First-principles data

Crystal & Symmetry & Method & Remark & Mean altermagnetic splitting in HSE06 [eV] \\
\hline
Nd2NiO4 & Cmce & a study of an altermagnet's splitting in HSE06 (with r2SCAN+U's k-mesh correction) & from a coarse k-mesh & 0.015 \\
CuNiTe$_{2}$O$_{6}$ & #11 & a study of an altermagnet's splitting in HSE06 (with r2SCAN's k-mesh correction) & from a coarse k-mesh & 0.073 \\
Li2Fe3RuO8 & P4332 & a test of r2SCAN+U's magnetic order (no splitting calculated) & - & 0.000 \\
RuBaO$_{4}$ & #4 & a test of r2SCAN's magnetic order (no splitting calculated) & - & 0.000 \\